Computed values

We ran r2SCAN+rVV10 on the etch step *Hf + *OH + HCl(g) → *Hf-Cl + H2O(g) (HCl turning OH into H2O) on hydroxylated monoclinic HfO2(-111), with 2.3 terminal OH and 2.3 bridging OH per nm² (1.31 nm² cell) and found that its Hf-Cl separation at the saddle point (bond formed in the reaction) is 2.96 Å, its O-H separation at the saddle point (bond formed in the reaction) is 1.35 Å, its Cl-H separation at the saddle point (bond broken in the reaction) is 1.49 Å, its O-Hf distance at the transition state, a bond that the reaction breaks, shorter of two is 2.22 Å, its O–Hf distance at the saddle point, longer of two bonds broken by the reaction is 2.33 Å and its lower limit of the imaginary vibrational frequency at the transition state is 393 cm-1.